First-principles data

[transition-state theory on HSE06-D3(BJ)//r2SCAN+rVV10 with a ωB97M-V cluster correction] α-cristobalite SiO2(101) with 4.9 NH2 per nm², etch step (*O)3Si(NH2) + H2O(g) → (*O)3Si(OH) + NH3(g) (H2O replacing NH2), 1.63 nm² cell (remark: r2SCAN+rVV10 missed its lab check on barriers; the surface is metastable, as it has a lower form): base-10 logarithm of the reaction rate in s⁻¹ per unoccupied site, starting from the gaseous reactant at 1 Torr and 25 °C = -15.3, base-10 logarithm of the reaction rate in s⁻¹ per unoccupied site, starting from the gaseous reactant at 1 Torr and 250 °C = -8.0, base-10 logarithm of the reaction rate in s⁻¹ per unoccupied site, starting from the gaseous reactant at 1 Torr and 600 °C = -4.1, log₁₀ of the surface reaction rate constant k (s⁻¹) from the adsorbed state at 25 °C = -12.9, log₁₀ of the surface reaction rate constant k (s⁻¹) from the adsorbed state at 250 °C = -2.4, log₁₀ of the surface reaction rate constant k (s⁻¹) from the adsorbed state at 600 °C = 3.2
[transition-state theory on RPBE//r2SCAN+rVV10] amorphous Si3N4 with 4.3 F and 4.3 NH per nm², etch step (*N)3SiF + CH3F(g) → (*N)2SiF2 + *N(CH3) (CH3F breaking the Si-N back bond), at the Si that starts bonded to F at 1.58, N at 1.73, N at 1.77 and N at 1.80 Å, whose 1.80 Å bond breaks, 1.16 nm² cell (remark: r2SCAN+rVV10 missed its lab check on barriers; a lower path may exist; a structure isn't fully relaxed; its edge-sharing tetrahedra may be unusually reactive; one patch of a glass that a learned potential made; one site of one small amorphous model; the surface is metastable, as it has a lower form; this method's largest rise lies between other states): base-10 logarithm of the reaction rate in s⁻¹ per unoccupied site, starting from the gaseous reactant at 1 Torr and 25 °C = -38.1, base-10 logarithm of the reaction rate in s⁻¹ per unoccupied site, starting from the gaseous reactant at 1 Torr and 250 °C = -20.5, base-10 logarithm of the reaction rate in s⁻¹ per unoccupied site, starting from the gaseous reactant at 1 Torr and 600 °C = -10.9
[transition-state theory on RPBE//r2SCAN+rVV10] H-terminated Ge(100)-(2×1) (one H per dimer atom), etch step (*Ge)2(*GeH)GeCl + HF(g) → (*Ge)2GeClF + *GeH2 (HF breaking the Ge-Ge dimer bond), in-plane cell area of 1.28 nm² (remark: r2SCAN+rVV10 missed its lab check on barriers): base-10 logarithm of the reaction rate in s⁻¹ per unoccupied site, starting from the gaseous reactant at 1 Torr and 25 °C = -21.3, base-10 logarithm of the reaction rate in s⁻¹ per unoccupied site, starting from the gaseous reactant at 1 Torr and 250 °C = -10.7, base-10 logarithm of the reaction rate in s⁻¹ per unoccupied site, starting from the gaseous reactant at 1 Torr and 600 °C = -5.0
[transition-state theory on RPBE//r2SCAN+rVV10] Si(111), with one Br on each top Si atom, etch step (*Si)3SiBr + HCl(g) → (*Si)2SiBrCl + *SiH (HCl breaking the Si-Si back bond), 1.15 nm² cell (remark: r2SCAN+rVV10 missed its lab check on barriers): base-10 logarithm of the reaction rate in s⁻¹ per unoccupied site, starting from the gaseous reactant at 1 Torr and 25 °C = -69.7, base-10 logarithm of the reaction rate in s⁻¹ per unoccupied site, starting from the gaseous reactant at 1 Torr and 250 °C = -38.9, base-10 logarithm of the reaction rate in s⁻¹ per unoccupied site, starting from the gaseous reactant at 1 Torr and 600 °C = -22.4